intermetallic RhAu2Zn4 (I4/mmm, #139) was studied in OFR2, where its volume per atom equals 15.8 Å³/atom. intermetallic YCdCu (I4mm, #107) was studied in r2SCAN-L, where its volume per atom equals 20.9 Å³/atom. Within PBEsol on HSE06 bands+SOC, SnGe2Si5 (P-42m, #111) (-1% strain applied along the [001] axis) (remark: doubtful) is found to have a directionally averaged electron mobility at 300 K of 3294 cm² V⁻¹ s⁻¹, an electron mobility along the stress direction at 300 K of 1928 cm² V⁻¹ s⁻¹ and a mean electron mobility transverse to the applied stress at 300 K of 3977 cm² V⁻¹ s⁻¹. GaAlIn2SbAs3 (Pmm2, #25) was studied in PBEsol, where its volume per atom equals 26.8 Å³/atom. Within r2SCAN, intermetallic BaPdAgGa (R3m, #160) is found to have a resistivity ρ at 300 K of 25.8 μΩ cm. NiAs-type PtSn (P63/mmc, #194) was studied in SOGGA, where its lowest optical-branch frequency at the BZ center (negative for an imaginary mode) equals 80.65 cm-1. Mg3ZnO4 (magnesium zinc oxide) (P-43m, #215) was studied in PBEsol on HSE06 bands+SOC, where its directionally averaged electron mobility at 300 K equals 184.5 cm² V⁻¹ s⁻¹. Ag2Al2TeSe3 (C2, #5) was studied in PET-OMAD-S+D3(BJ) (machine-learned potential), where its volume per atom equals 24.6 Å³/atom. Be2STe (I-42d, #122) (under biaxial strain of +3.6% in the (001) plane, other dimensions fixed) was studied in GAM (remark: without LO-TO splitting), where its ω_max(Γ) equals 524 cm-1. ZrNbCN (P21/m) was studied in LDA (remark: doubtful: it includes the strain energy of another functional's geometry), where its formation enthalpy equals -1.33 eV atom⁻¹. chalcopyrite CuBSe2 was studied in SevenNet-0 (machine-learned potential), where its formation enthalpy equals -0.14 eV atom⁻¹. Within PET-MAD-S 1.6 (machine-learned potential), TiNbWAl (P4mm) is found to have a Voigt–Reuss–Hill shear modulus of 64.99 GPa, a Young's modulus (Voigt–Reuss–Hill average) of 170.0 GPa, an elastic stiffness c11 of 221.3 GPa, an elastic stiffness c12 of 114.1 GPa, an elastic stiffness c13 of 112.8 GPa and an elastic stiffness c33 of 206.3 GPa. CuAl2-type iron digermanide ((110) plane strained biaxially by +2.4%) was studied in r2SCAN, where its out-of-plane strain ε_⊥ for the (110) orientation equals -0.783 %. Ba2Zn4AlGaCd2 (Amm2) was studied in PET-MAD-S 1.6 (machine-learned potential), where its formation enthalpy equals -0.28 eV atom⁻¹. NbTi2CN2 (Amm2, #38) was studied in HSE06, where its calculated band gap equals 0.00 eV. Within r2SCAN, InAl4N2P3 (R3m) (+3% biaxial strain in the (10-10) plane) is found to have a cell parameter a of 3.621 Å, a lattice parameter c of 46.20 Å, a ρ of 3.186 g/cm^3, an average nearest-neighbor distance of 2.117 Å, a distance from nitrogen to the closest atom in its first coordination shell of 1.897 Å and a longest N–neighbour distance in the first coordination sphere of 1.912 Å. Within sX-LDA, RbBeP (rubidium beryllium phosphide) (P63/mmc, #194) (same cell size and shape as KBeP) is found to have a calculated lowest direct band-gap energy E_dir of 1.447 eV. Within PBEsol, Co4NbV3 (I4/mmm) is found to have an electronic DOS in a window of about ±0.4 eV centered on the Fermi energy of 1.179 states/eV per atom, a Voigt–Reuss–Hill shear modulus of 75.23 GPa, a Young's modulus (Voigt–Reuss–Hill average) of 204.3 GPa, a highest zone-center phonon frequency of the computed cell of 326.2 cm-1, a formation energy referenced to the P4/mmm phases of CoV and CoNb of 31.76 meV per atom and a Poisson's ratio from the Hill-averaged bulk and shear moduli of 0.358. Within PBEsol, intermetallic BaYCa2Pt (P4/mmm, #123) is found to have a calculated band gap of 0.00 eV. LaAg2Al2 (I4/mmm) (on the lattice of LaAg2Sn2) was studied in SOGGA11, where its electronic DOS in a window of about ±0.2 eV centered on the Fermi energy equals 0.889 states/eV per atom. Sn2CGe (P3m1, #156) was studied in LDA, where its formation enthalpy equals 0.72 eV atom⁻¹. Within PBEsol, W4Mo3 (R-3m) is found to have an elastic stiffness c33 of 486.2 GPa, an elastic stiffness c44 of 157.6 GPa, a Poisson's ratio from the Hill-averaged bulk and shear moduli of 0.293, a polycrystalline longitudinal sound velocity of 5.663 km/s, a v_t (polycrystal) of 3.063 km/s and a Debye temperature from elastic constants of 407.9 K. Within BLYP, intermetallic Cd3Pd (I4/mmm, #139) is found to have an electronic DOS in a window of about ±0.2 eV centered on the Fermi energy of 0.306 states/eV per atom and a Fermi-surface average of v_F of 10.41 10⁵ m/s. Within PBEsol, KYTe2 (potassium yttrium telluride) (R-3m, #166) is found to have a volume per atom of 34.3 Å³/atom. Within WC, Cd3Hg2Se3Te2 (Cm) (remark: doubtful: it includes the strain energy of another functional's geometry) is found to have a formation enthalpy of -0.37 eV atom⁻¹. intermetallic CrMoRu (Imma, #74) was studied in PBEsol, where its formation enthalpy equals 0.22 eV atom⁻¹. Within MGGAC, PtSeTe (P-3m1, #164) is found to have an electronic DOS in a window of about ±0.2 eV centered on the Fermi energy of 0.331 states/eV per atom. Within HSE06, La2Pd2PSbO2 (P4mm, #99) (same cell size and shape as La2Pd2PAsO2) is found to have a calculated band gap of 0.00 eV. Within r2SCAN, intermetallic Sr2CdBi2 (Cmc21, #36) is found to have a m_e* of 0.05 m0. BeZn3O4 (beryllium zinc oxide) (P-4m2, #115) was studied in PBEsol, where its Debye temperature from elastic constants equals 486.1 K. Within rVV10, Hf2ZrSeTe5 (P3m1, #156) (pressurized to 6 GPa) is found to have a volume per atom of 26.6 Å³/atom. Within PBEsol+D3(BJ), CsO4Br (I41/amd, #141) is found to have a formation enthalpy of -0.55 eV atom⁻¹.